Simulation summary

PBE0-D3(BJ)/SMD//B3LYP-D4 predicts that the aqueous cleavage of the Sc-O bond of Sc(OH)F(H2O)-OSc(OH)2(H2O) (a cluster model of Sc2O3) by H2O2 (keeping its O-O bond) (3 further explicit waters, etchant at 1 mol/L, an alternative to the lowest path found, a path on which the metal first binds the new group) (remark: this method missed its lab check; a structure keeps a stray imaginary mode; the metal has fewer neighbors than in many solids, so may react far more easily than its film; the metal may hold too few waters; ωB97M-V's barriers on metals are below measured ones; forms with a further bridge, which can be much lower, were left out) has a Gibbs energy of activation at 25 °C taken as the largest increase from the reactants or any preceding minimum of 38.2 kJ/mol.